Computed values

| Crystal | Symmetry | Theory | Calculated lowest direct bandgap [eV] |
|---|---|---|---|
| Ge2SeTe | #31 | HSE06 | 1.053 |